DFT results

## Al1 As6 Ga2 In3 [Cm], neutral Ga-site vacancy (V_{Ga}) (site 2 of 2), 36-atom supercell
PBE results
average nearest-neighbor outward relaxation at the defect site: -0.197 Å
max. displacement of host atoms: 0.454 Å

## HfTaN2 [Amm2], neutral N vacancy (site 1 of 2), 36-atom cell
PBEsol results
average nearest-neighbor outward relaxation at the defect site: -0.002 Å
max. displacement of host atoms: 0.048 Å

## Lu1 O8 Ta2 Y1 [P2], neutral Ta-site vacancy (V_{Ta}) (site 2 of 2), 24-atom supercell
PBE results
average nearest-neighbor outward relaxation at the defect site: 0.380 Å
max. displacement of host atoms: 0.978 Å

## Cd2 Mg1 O6 Zn3 [C222], neutral Zn-site vacancy (V_{Zn}) (site 2 of 2), 24-atom supercell
PBE results
average nearest-neighbor outward relaxation at the defect site: 0.372 Å
max. displacement of host atoms: 0.415 Å

## Al1 As2 Ga2 P1 [P3m1], neutral Ga-on-As antisite (Ga_{As}) (next to 4 Ga), 24-atom supercell
PBEsol results
average nearest-neighbor outward relaxation at the defect site: 0.015 Å
max. displacement of host atoms: 0.059 Å

## Cu6 Pt1 Rh1 [P-6m2], neutral Rh-on-Cu antisite (Rh_{Cu}) (site 1 of 2), 24-atom supercell
PBEsol results
average nearest-neighbor outward relaxation at the defect site: 0.018 Å
max. displacement of host atoms: 0.056 Å

## ordered In0.6Al0.4As [R3m], neutral Al-site vacancy (V_{Al}) (site 2 of 2), 40-atom supercell
r2SCAN results
average nearest-neighbor outward relaxation at the defect site: -0.552 Å
max. displacement of host atoms: 2.185 Å

## N2 Ta1 W1 [Pmm2], neutral Ta-site vacancy (V_{Ta}), 32-atom supercell
r2SCAN results
average nearest-neighbor outward relaxation at the defect site: 0.071 Å
max. displacement of host atoms: 0.105 Å

## ordered In0.5Al0.5Sb [R3m], neutral Al-on-In antisite (Al_{In}), 28-atom supercell
PBEsol results
average nearest-neighbor outward relaxation at the defect site: -0.118 Å
max. displacement of host atoms: 0.122 Å

## ordered W0.75Mo0.25Ge0.25Si1.75 [Pmm2], neutral Si-site vacancy (V_{Si}) (site 4 of 5), 24-atom supercell
r2SCAN results
average nearest-neighbor outward relaxation at the defect site: -0.025 Å
max. displacement of host atoms: 0.132 Å

## K3TaNb2O9 [P4mm], neutral Nb vacancy (site 2 of 2), 30-atom cell
PBEsol results
average nearest-neighbor outward relaxation at the defect site: 0.098 Å
max. displacement of host atoms: 0.155 Å

## Ti2SiGe [P21/m], neutral Ti vacancy (site 2 of 4), 32-atom cell
PBEsol results
average nearest-neighbor outward relaxation at the defect site: -0.069 Å
max. displacement of host atoms: 0.148 Å